Q: What does r2SCAN+rVV10 give for Si–Y–O–N glass (29.6 at.% Si, 11.5 at.% Y, 23.5 at.% O and 35.3 at.% N) (remark: a learned potential made the glass; this method failed its lab check; its conductivities tend to be low)?
A: The κ$_{AF}$(600 K) is 1.11 W/m·K.

Q: What does r2SCAN+rVV10 give for Al–La–Hf–O glass (17.2 at.% Al, 12.2 at.% La, 8.8 at.% Hf and 61.8 at.% O) (remark: a learned potential made the glass; this method failed its lab check; its conductivities tend to be low)?
A: The κ$_{AF}$(600 K) is 0.899 W/m·K.